DFT results

Li5Al4 (P-3m1), (10-10) surface, 11.5 Å film / SevenNet-0 (machine-learned potential) / E_surf 0.78 J m⁻²
VIr3(111) slab (Pm-3m), 11.0 Å film / revPBE (remark: doubtful: it includes the strain energy of another functional's geometry) / E_surf 2.33 J m⁻²